TaMo₃Se₆Te₂ in No. 187, W_Mo (site 1 of 2), 1 out of 12 by r2SCAN+D3(BJ) (remark: doubtful: the cells may differ in a second way, such as a distortion that only some of them made, so their differences needn't come from the stated change) -> lattice parameter c 26.93 angstrom, atomic volume change ΔΩ/Ω_0 0.398 %